{"compound": "pristine (0001) facet of α-phase Al2O3", "system": "surface O atom (bonded to 3 Al, and to Ga of the adsorbate; 0.1 Å below the adsorbate-free surface's top heavy atom) beside intact adsorbed GaEt3, at a coverage of 0.73/nm²", "method": "r2SCAN ΔSCF on r2SCAN+rVV10 geometries", "remark": "its lab check passed, but had no case like this; at best metastable, as a reacted form is lower", "core-level O 1s binding energy (from the vacuum level of the adsorbate-free surface, calibrated to one measured line) [eV]": 535.98, "core-level O 1s binding-energy shift (relative to the substrate's own line) [eV]": 0.64, "initial-state part of the O 1s shift (relative to the substrate's own line) [eV]": 0.70, "final-state (screening) part of the O 1s shift (relative to the substrate's own line) [eV]": -0.06}
{"compound": "the gas-phase dissociation AsO(OH)2⁺ → AsO(OH)⁺ + OH", "method": "ωB97M-V//ωB97X-D3(BJ)", "remark": "not checked against measurements", "dissociation energy at 0 K [eV]": 2.89}
{"compound": "stack of HfO2 on GaAs(110)", "system": "interface 2, the lower (110) face of GaAs against HfO2", "method": "r2SCAN meta-GGA", "remark": "one small model of the interface; the same calculation in HSE06 missed its lab check", "valence band offset (VBM of GaAs less that of amorphous HfO2) [eV]": 2.56, "conduction band offset (CBM of amorphous HfO2 less that of GaAs) [eV]": 1.03}
{"compound": "Ge(110) surface with all other sites capped by H", "system": "band of the Ge-H stretch of GeH bonded to three Ge (2 modes per cell) at the reacting site before the step Si2H6(g) → Si2H5* + H* (at two bonded surface atoms (bare Ge and bare Ge)), supercell cross-section 1.4 nm²", "method": "r2SCAN+rVV10", "mean length of the stretching bonds [Å]": 1.547, "Cartesian force constant between the bond's two atoms (along the bond) [eV/Å²]": 14.5}
{"compound": "vacuum-separated Hf0.5Zr0.5O2 (001) slab containing 6 cation planes and constructed from the non-centrosymmetric orthorhombic structure (space group Pca2_1)", "system": "polar axis c, Hf and Zr in alternate planes, with 2 × (O replaced by NH) on each face per 26 Å² cell, faces named by its polarization as cut", "method": "HSE06 on r2SCAN+rVV10 geometries", "remark": "not checked against measurements; the film left that phase as it relaxed, and what it became depends on the search; rough, as the bare film leaves this phase", "energy change from the bare film (per O replaced by NH, taking up NH3 and giving off H2O, negative if favorable) [eV]": 0.902}
{"compound": "amorphous In-Ga-Zn oxide (In:Ga:Zn = 1:3:2)", "system": "hydroxyl's O at interstitial H (charge +1)", "method": "HSE06 on r2SCAN geometries", "remark": "such values missed their lab check; a learned potential made the glass", "size of the quadrupole coupling C_Q of ¹⁷O (mean over 21 sites) [MHz]": 5.74, "size of the quadrupole coupling C_Q of ¹⁷O (lowest of 21 sites) [MHz]": 2.81, "size of the quadrupole coupling C_Q of ¹⁷O (highest of 21 sites) [MHz]": 7.34, "scatter (1σ) of the size of the quadrupole coupling C_Q of ¹⁷O (over 21 sites) [MHz]": 1.22, "size of the quadrupole coupling C_Q of ¹⁷O (mean over the 4 sites where it's bonded to 1 In and 1 Ga) [MHz]": 6.20, "size of the quadrupole coupling C_Q of ¹⁷O (mean over the 3 sites where it's bonded to 1 In, 1 Ga and 1 Zn) [MHz]": 5.82}
{"compound": "wurtzite GaN with 8.33% B on the cation sublattice", "system": "single-domain (0001) epitaxial film, -1% biaxial strain, alloy modeled by one Ga44B4N48 SQS", "method": "r2SCAN+rVV10", "remark": "not checked against measurements", "elastic constant C11 [GPa]": 405, "elastic constant C12 [GPa]": 156, "elastic constant C13 [GPa]": 107, "elastic constant C33 [GPa]": 434, "elastic constant C44 [GPa]": 103}
{"compound": "F⁻ formation from gaseous SnF2Br2 by electron-induced ion-pair dissociation, leaving SnFBr2⁺", "method": "PBE0-D3(BJ)//ωB97X-D3(BJ)", "remark": "not checked against measurements", "thermochemical threshold energy at 0 K [eV]": 9.86}
{"compound": "gas-phase reaction TaEt5 → TaHEt4 + C2H4", "method": "ωB97M(2)//PBE0-D3(BJ)", "remark": "not checked against measurements", "reaction enthalpy at 298 K [kJ/mol]": 106.5}
{"compound": "alpha-quartz SiO2", "system": "interstitial phosphorus diffusion, path: the lowest for long-range travel along one line, charge -1", "method": "DFT (PBEsol)", "remark": "a rival form or path lies close; not checked against measurements", "migration volume (positive if pressure raises the barrier) [Å³]": -20.5, "slope of the migration barrier with tensile biaxial strain in the (001) plane [meV/%]": 85, "slope of the migration barrier with tensile strain under uniaxial stress along [100] (minimum over orientations) [meV/%]": 26, "slope of the migration barrier with tensile strain under uniaxial stress along [100] (maximum over orientations) [meV/%]": 51}
{"compound": "oxidation of the Ge–Ge bond in the germanium cluster model GeH2(OH)–GeH3 by peracetic acid in aqueous solution", "system": "reactants plus 3 explicit H2O, etchant conc. 1 M, multistep oxidative route", "method": "LC-ωPBE-D3(BJ)/SMD//B3LYP-D4", "remark": "this method missed its lab check; the change with temperature is unreliable; B3LYP-D4 and ωB97M-V disagree, so the saddle may be misplaced; ωB97M-V's barriers for Ge and SiGe are far above those from measured etch rates", "log10 of the Eyring rate per bond in s⁻¹ (80 °C, 1 mol/L of etchant)": -8.5}
{"compound": "amorphous In-Ga-Zn-O (In:Ga:Zn = 5:1:6)", "system": "O atom (bonded to 3 In and 1 Zn at 2.06 to 2.23 Å), pristine, quenched model 1", "method": "HSE06 on r2SCAN geometries", "remark": "such values missed their lab check; a learned potential made the glass", "quadrupole coupling C_Q of ¹⁷O [MHz]": 2.52}
{"compound": "porous organosilicate glass (SiCOH) with two methyl groups to three Si (modelled as Si27C18O45H54)", "system": "reaction Si-CH3 + HF → Si-F + CH4 of one molecule with one Si-CH3 bond, at one 1.84 Å bond picked as typical, with the attacked Si bonded to 3 O and 1 C, and the leaving C to 3 H and 1 Si at angles of 110°, 111° and 112° to the bond", "method": "transition-state theory on r2SCAN+rVV10", "remark": "not checked against measurements; the glass is a bond-switching model; no tunnelling or back reaction", "log10 of the prefactor in s⁻¹ (including the zero-point term, 900 °C)": 12.0}
{"compound": "a-HfO2 with an OH site density of 6.7 sites/nm²", "system": "reaction HfI4 → HfI4* (between the inhibitors) at a full inhibitor layer of (dimethylamino)trimethylsilane (bound by SiMe3(NMe2) + H* → SiC3H9* + C2H7N; 2.5 per nm²), less one molecule per cell,, simulation cell cross-section 1.19 nm²", "method": "ωB97M-V//r2SCAN+rVV10", "remark": "not checked against measurements; a higher saddle may lie on the way; a lower path may exist; one patch of a glass that a learned potential made; the top may be a constrained point on the way into the layer", "transition-state energy (relative to the separated reactants) [eV]": -0.73, "activation barrier (from the adsorbed state) [eV]": 1.12}
{"compound": "gaseous CH3I", "system": "name: iodomethane", "method": "PBE0-D3(BJ)//ωB97X-D3(BJ)", "remark": "not checked against measurements", "adiabatic electron affinity (the anion is in loosely held pieces) [eV]": 0.72, "anion vertical detachment energy (the anion is in loosely held pieces) [eV]": 3.08}
{"compound": "bixbyite In2O3", "space_group": "Ia-3", "system": "Hf on In's site next to interstitial O, charge +1, C1 symmetry, atom: the defect's O, with 1 O, 1 Hf and 1 In as neighbours", "method": "r2SCAN meta-GGA", "single-atom (Einstein) wavenumber (stiffest axis, with all other atoms held) [cm-1]": 715, "single-atom (Einstein) wavenumber (middle axis, with all other atoms held) [cm-1]": 526, "single-atom (Einstein) wavenumber (softest axis, with all other atoms held) [cm-1]": 247}
{"compound": "amorphous In-Ga-Zn-O (In:Ga:Zn = 1:1:4)", "system": "Ga atom (bonded to 4 O; 3.91 Å from the defect) at interstitial H (charge -1; as a hydroxyl; nearest metals Zn at 2.4 Å, Zn at 2.6 Å, Zn at 2.6 Å, Ga at 2.7 Å and In at 2.7 Å)", "method": "HSE06 on r2SCAN geometries", "remark": "such values missed their lab check; a learned potential made the glass; the structure isn't a minimum in HSE06; it may ionize in a larger cell; metals trap two of the electrons, and in HSE06 such forms are almost never as stable as charge +1; the sign means little, as η is near 1", "quadrupole coupling C_Q of ⁷¹Ga [MHz]": 10.5}
{"compound": "clean (111) surface of copper", "system": "reaction SiMe2(tBu)(NMe2) → SiMe2(tBu)* + NMe2* (SiMe2(tBu)(NMe2) = (tert-butyl)(dimethylamino)dimethylsilane), simulation cell cross-section 0.88 nm²", "method": "r2SCAN+rVV10", "Bader charge of the reacting Cu atom at the transition state [e]": 0.20, "Bader charge of the reacting Si atom at the transition state [e]": 2.26, "Bader charge of the reacting N atom at the transition state [e]": -1.06}
{"compound": "Ru + Cs system (two neutral atoms in free space)", "system": "lowest state identified, atoms colliding head-on, vs. initial relative kinetic energy", "method": "scalar-relativistic r2SCAN", "remark": "not checked against measurements", "distance of closest approach (at 1000 eV) [Å]": 0.718, "distance of closest approach (at 3000 eV) [Å]": 0.518}
{"compound": "perovskite cell of 8 CaTiO3 units with 7 of its titanium atoms replaced by tin", "system": "1 SQS cell, unstressed, sp. gr. P-1, apc ≤ bpc ≤ cpc", "method": "PBEsol on r2SCAN+rVV10 geometries", "remark": "this method missed its lab check", "optical permittivity along a": 4.47, "optical permittivity along b": 4.52, "optical permittivity along c": 4.51}
{"compound": "amorphous In-Ga-Zn-O (In:Ga:Zn = 4:1:1)", "system": "O atom (bonded to 2 In and 2 Ga; 2.62 Å from the defect) at an O vacancy holding one H (charge -1; as H on metal; the missing O was bonded to 2 In and 2 Ga; nearest metals Ga at 1.8 Å, Ga at 2.2 Å, In at 2.3 Å, In at 2.3 Å and Ga at 3.4 Å)", "method": "r2SCAN meta-GGA", "remark": "such values missed their lab check; a learned potential made the glass; the structure isn't a minimum in HSE06; it may ionize in a larger cell; metals trap two of the electrons, and in HSE06 such forms are almost never as stable as charge +1", "quadrupole coupling C_Q of ¹⁷O [MHz]": 2.73, "field-gradient asymmetry η": 0.33}
{"compound": "pristine (0001) facet of Ru", "system": "ordered monolayer of the carboxylic acid C12H24O3 (R-COOH → RCOO* + ½ H2, R = 11-hydroxyundecyl), molecular coverage 4.54 nm⁻², 2 per periodic cell", "method": "optB88-vdW on rev-vdW-DF2 geometries", "remark": "this kind of calculation missed its lab check; such changes were mostly too negative; noisy by about 0.05 eV", "change in work function on coating [eV]": -1.82}
{"compound": "one F atom replacing one O atom in amorphous In-Zn oxide (In:Zn atomic ratio 2:1)", "system": "in place of an O atom that was bonded to two Zn (2.07, 2.10 Å) and two In (2.17, 2.32 Å)", "method": "HSE06 (relaxed in HSE06)", "remark": "a learned potential made the glass; not checked against measurements; one site in one model", "reaction energy of filling the O vacancy (negative if favourable) (from ½F2, charge +2 when empty and +1 when filled, Fermi level at the conduction band minimum) [eV]": -3.94}
{"compound": "amorphous Si3N4 with 4.3 NH2 and 4.3 NH per nm²", "system": "etch step (*N)3SiF + HF(g) + NH3(g) → (*N)2SiF2 + *NH + NH3(g) (HF breaking the Si-N back bond, with NH3 as the proton's relay), at the Si that starts bonded to F at 1.61, N at 1.74, N at 1.74 and N at 1.75 Å, whose 1.74 Å bond breaks, 1.16 nm² cell", "method": "RPBE//r2SCAN+rVV10", "remark": "r2SCAN+rVV10 missed its lab check on barriers; a higher saddle may lie on the way; its edge-sharing tetrahedra may be unusually reactive; one patch of a glass that a learned potential made; one site of one small amorphous model; the surface is metastable, as it has a lower form", "activation barrier (from the adsorbed state) [eV]": 2.45, "transition-state energy (relative to the separated reactants) [eV]": 1.84, "reverse barrier (from the adsorbed products) [eV]": 2.40}
{"compound": "TaRuB (tantalum ruthenium boride)", "space_group": "Pmma", "system": "r2SCAN-relaxed structure, b < c < a", "method": "r2SCAN + Boltzmann transport with a constant relaxation time", "remark": "this method missed its lab check on Hall coefficients for a constant mean free path; a component's sign depends on the scattering that is assumed; so anisotropic that a polycrystal's value can lie far from the mean", "ordinary weak-field Hall coefficient at 295 K (negative if electron-like) (field along a) [×10⁻¹⁰ m³/C]": 0.331, "ordinary weak-field Hall coefficient at 295 K (negative if electron-like) (field along b) [×10⁻¹⁰ m³/C]": -9.89, "ordinary weak-field Hall coefficient at 295 K (negative if electron-like) (field along c) [×10⁻¹⁰ m³/C]": -1.73, "ordinary weak-field Hall coefficient at 295 K (negative if electron-like) (averaged over directions) [×10⁻¹⁰ m³/C]": -3.76}
{"compound": "Ca + Zn system (two neutral atoms in free space)", "system": "lowest state identified, atoms colliding head-on, vs. initial relative kinetic energy", "method": "scalar-relativistic Hartree-Fock", "remark": "not checked against measurements", "distance of closest approach (at 1000 eV) [Å]": 0.517, "distance of closest approach (at 3000 eV) [Å]": 0.3483}
{"compound": "reaction CH3OH* → CH3* + OH* on Ir(111) precovered with 1.9 (EtCp) per nm²", "system": "cell cross-section 1.61 nm^2", "method": "harmonic transition-state theory on rev-vdW-DF2", "remark": "this method missed its lab check on clean surfaces' barriers", "log10 of the forward rate constant in s⁻¹ (200 °C)": -7.5, "log10 of the forward rate constant in s⁻¹ (300 °C)": -4.1, "log10 of the forward rate constant in s⁻¹ (400 °C)": -1.7, "log10 of the backward rate constant in s⁻¹ (300 °C, per site at unit coverages)": -5.5, "log10 of the reaction probability per collision from the gas (300 °C, if the layer doesn't block it)": -14.7}
{"compound": "wurtzite AlN with Ca on 12.5% of the cation sites and Si on 12.5% of the cation sites", "system": "stress-free, one quasi-random Al36Ca6Si6N48 cell", "method": "r2SCAN+rVV10", "remark": "not checked against measurements", "lattice constant a [Å]": 3.165, "lattice constant c [Å]": 5.048}
{"compound": "Rh3Pb2S2 (rhodium lead sulfide)", "space_group": "R-3m", "system": "crystal structure from r2SCAN", "method": "r2SCAN + Boltzmann transport with a constant mean free path", "remark": "this method missed its lab check", "ordinary weak-field Hall coefficient at 295 K (negative if electron-like) (field along a) [×10⁻¹⁰ m³/C]": -6.53, "ordinary weak-field Hall coefficient at 295 K (negative if electron-like) (field along c) [×10⁻¹⁰ m³/C]": -2.96, "ordinary weak-field Hall coefficient at 295 K (negative if electron-like) (averaged over directions) [×10⁻¹⁰ m³/C]": -5.34}
{"compound": "bare TiN(100)", "system": "reaction APTES → C9H22NO3Si* + H* (by N-H scission, with the H going to the surface's N; APTES = (3-aminopropyl)triethoxysilane), 1.16 nm² cell", "method": "RPBE//r2SCAN+rVV10", "remark": "r2SCAN+rVV10 missed its lab check on barriers; crowded by its periodic images", "activation barrier (from the adsorbed state) [eV]": 0.85, "transition-state energy (relative to the separated reactants) [eV]": 1.53}
{"compound": "low-density amorphous structure of InGaZnO4 at 5.53 grams per cubic centimetre", "system": "O atom (bonded to 2 In and 1 Zn; 3.16 Å from the defect) at an O vacancy holding two H (charge 0; as two H on metals; the missing O was bonded to 3 In and 1 Ga; nearest metals Ga at 1.9 Å, In at 2.3 Å, In at 2.4 Å, In at 2.8 Å and In at 3.6 Å)", "method": "r2SCAN meta-GGA", "remark": "such values missed their lab check; a learned potential made the glass; includes a lasting rearrangement of the glass", "quadrupole coupling C_Q of ¹⁷O [MHz]": 5.41, "field-gradient asymmetry η": 0.29}
{"compound": "h-BN", "space_group": "P63/mmc", "system": "Se on N's site", "method": "HSE06 hybrid DFT", "remark": "this method missed its lab check on levels", "zero phonon line (hole capture at charge 0) [eV]": 3.89, "relaxation energy (hole capture at charge 0) [eV]": 0.61, "mean phonon energy (hole capture at charge 0) [meV]": 95, "lower bound on the Huang Rhys factor (hole capture at charge 0)": 6.4, "classical barrier to nonradiative capture (hole capture at charge 0) [eV]": 4.45, "emission peak if radiative (hole capture at charge 0) [eV]": 3.28}